Computed values

formula, space group, case, functional, result
RuCoAl2, P4/mmm, -, SevenNet-0 (machine-learned potential), wavenumber of the lowest-lying optical phonon at the Brillouin zone centre (negative if imaginary) 117.0 cm^-1
CoCu₃, Cmme, -, DFT (PBE), DOS near E_F (about ±0.2 eV) 0.574 states/eV per atom; spin polarization near the Fermi level -46.73 %; largest on-site spin moment 1.776 Bohr magnetons
cubic cadmium(II) fluoride, -, +0.8% biaxial strain parallel to (111), DFT (LDA), energy relative to the unstrained structure 0.607 meV per atom; average in-plane stress (σ_xx + σ_yy)/2 (tensile > 0) 0.946 GPa
VZrS₂Se₂, P-3m1, -, DFT (LDA), magnetic moment 0.18 μ_B/atom